Calculated properties

* Mg2TcO4 in Imm2, (110) surface: DFT (r2SCAN) surface energy 1.50 J/m²
* CuBS$_{2}$ (1 1 0) surface in Pmc2$_{1}$: DFT (r2SCAN) surface energy 0.24 J/m²
* Sr3Ca5Mn8O24 in Pmc21, (110) surface: DFT (r2SCAN) surface energy 1.39 J/m²
* Ba$_{5}$Sb$_{4}$ (0 0 1) surface in Cmce: r2SCAN+rVV10 surface energy 0.53 J/m²
* Bi$_{2}$Fe$_{2}$O$_{7}$ (0 0 1) surface in Ima2: DFT (r2SCAN) (remark: perhaps lowered by a distortion) surface energy 0.71 J/m²
* CoPd$_{6}$AuSe$_{4}$S$_{4}$ (0 0 1) surface in P-4: DFT-PBEsol surface energy 0.70 J/m²
* La$_{10}$ThCoNiSb$_{11}$ (0 1 1) surface in P1: DFT (r2SCAN) surface energy 0.89 J/m²
* BaVO3 in Pm-3m, (211) surface: DFT (r2SCAN) surface energy 0.52 J/m²
* TcNiSi$_{2}$ (1 0 1) surface in P2$_{1}$, no spin: DFT (r2SCAN) surface energy 1.80 J/m²
* Ba4Mn2TaSbO11F in Cm, (010) surface: DFT (r2SCAN) surface energy 1.12 J/m²
* InGe$_{2}$As (1 1 1) surface in I-42d: r2SCAN+rVV10 surface energy 0.77 J/m²
* double perovskite Ba$_{2}$CaTeO$_{6}$ (1 0 0) surface: r2SCAN+rVV10 surface energy 1.36 J/m²
* Ta$_{5}$Ni$_{2}$C$_{5}$ (1 1 0) surface in I4/mmm, no spin: DFT (r2SCAN) surface energy 1.69 J/m²
* NiPdO3 in Cmmm, (310) surface: DFT (r2SCAN) (remark: perhaps lowered by a distortion) surface energy 1.12 J/m²
* BiGaO$_{3}$ (1 3 2) surface in Cmcm: DFT (r2SCAN) surface energy 0.45 J/m²
* Ta3Ge in P42/n, (210) surface: DFT (r2SCAN) (remark: perhaps lowered by a distortion) surface energy 2.52 J/m²
* PtCdIn$_{2}$ (0 2 1) surface in Cmcm: DFT (r2SCAN) surface energy 0.71 J/m²
* SrMn$_{2}$GaAsO$_{3}$ (1 1 4) surface in I4mm: DFT (r2SCAN) surface energy 0.92 J/m²
* Nb2O3 in R-3c, (10-11) surface: DFT (r2SCAN) surface energy 0.78 J/m²
* Co$_{3}$NiAlSi$_{3}$ (1 0 -1) surface in P1, no spin: DFT (r2SCAN) surface energy 2.26 J/m²
* MoN (10-10) surface in P3m1: DFT (r2SCAN) surface energy 2.18 J/m²
* TaNb$_{3}$Be$_{4}$B$_{4}$ (1 0 5) surface in Pmm2: DFT (r2SCAN) surface energy 3.71 J/m²
* Lu2VMnC3 in Cm, (31-1) surface: DFT-PBEsol surface energy 1.77 J/m²
* HfTiCr$_{2}$Ge$_{2}$ (10-11) surface in P-62m: DFT (r2SCAN) surface energy 1.92 J/m²
* Mn$_{3}$FeTiN$_{4}$ (1 1 1) surface in Cmm2: DFT (r2SCAN) (remark: perhaps lowered by a distortion) surface energy 1.17 J/m²
* FePd$_{2}$Au (2 1 2) surface in P4/mmm: DFT (r2SCAN) surface energy 1.62 J/m²
* SrCdSn in P63mc, (10-12) surface: r2SCAN+rVV10 surface energy 0.84 J/m²
* NbSn (1 1 0) surface in P2$_{1}$3: DFT (r2SCAN) surface energy 1.38 J/m²
* scheelite LuVO$_{4}$ (0 0 1) surface: DFT (r2SCAN) surface energy 0.86 J/m²
* SnPO3Cl3 in P-1, (100) surface: DFT (r2SCAN) surface energy 0.13 J/m²
* Sn$_{4}$SbSe$_{7}$ (1 0 1) surface in Cm: r2SCAN+rVV10 surface energy 0.36 J/m²
* FeCoSi (1 0 0) surface in C2/m: DFT (r2SCAN) surface energy 1.84 J/m²